TiN(111), with a full layer of O in the places of the next N, after adsorbing 3.2 F per nm², reaction HF(g) → F(surface) + 1/2 H2(g), 0.93 nm² slab cell by rev-vdW-DF2//r²SCAN+rVV10 (remark: not checked against measurements; a rebuilt layer, which a real surface needn't reach) -> mean reaction energy (from zero up to this coverage) -1.21 eV
thermal atomic layer deposition of NiSi on the Ni/Si-terminated NiSi(111) surface with sequential pulses of allyl(cyclopentadienyl)nickel and SiH<sub>3</sub>N(CH<sub>3</sub>)<sub>2</sub>, doses: 10 Pa for 2 s then 100 Pa for 10 s, with 5 s purges by a mean-field microkinetic model on r²SCAN+rVV10//rev-vdW-DF2 (worse than guessing on published processes) (remark: this model missed its lab check; the model has no sink for the precursor's carbon, so any that stays limits growth; no growth of NiSi, with solid C favoured; that may be false, as this functional puts deposition too far uphill; not yet steady) -> net Ni growth per cycle (300 °C) 0.021 atoms/nm², net Si growth per cycle (300 °C) 0.043 atoms/nm²
c-In<sub>2</sub>O<sub>3</sub>, N in an interstitial position, ground-state structure at each charge state q by r2SCAN (remark: the supercell may bias an open shell's anisotropy; not checked against measurements) -> lowest principal value of the elastic dipole (positive if it expands the crystal) (charge +2, Fermi level at the valence band top) 7.0 eV, middle principal value of the elastic dipole (positive if it expands the crystal) (charge +2, Fermi level at the valence band top) 13.6 eV, highest principal value of the elastic dipole (positive if it expands the crystal) (charge +2, Fermi level at the valence band top) 19.2 eV
pseudomorphic Au on V(100) by RPBE (remark: the same calculation in r2SCAN+rVV10 missed its lab check on wetting; the slab's magnetism may be an artefact) -> energy per atom to add monolayer 1 from the unstrained bulk metal (negative if it wets) -1.00 eV, energy per atom to add monolayer 2 from the unstrained bulk metal -0.09 eV, energy per atom to add monolayer 3 from the unstrained bulk metal 0.06 eV, change in surface energy from the first monolayer, against the bulk metal -1.76 J/m², binding energy per atom of the first monolayer against free atoms (positive if bound) 3.46 eV, energy per atom to bury the first monolayer under the substrate's top layer 1.20 eV